DFT results

Ag2SrF8 (I422)
functional: r2SCAN + SOC
ratio of a-axis electrical conductivity to relaxation time at 900 K without doping: 6.1e-05 ×10¹⁸ per Ω m s
intrinsic σ/τ along c at 900 K: 3.5e-05 ×10¹⁸ per Ω m s

RuZrGe (Ima2)
functional: r²SCAN
theoretical energy band gap: 0.00 eV

perovskite ZnKF3 (Pm-3m)
functional: r²SCAN
root-mean-square displacement of K along one axis at 298 K: 0.118 Å
root-mean-square displacement of Zn along one axis at 298 K: 0.077 Å
root-mean-square displacement of F along one axis at 298 K: 0.123 Å

Pb (Fm-3m)
functional: PBEsol + SOC
energy below which phonons contribute half of the electrical resistivity at 77 K: 4.6 meV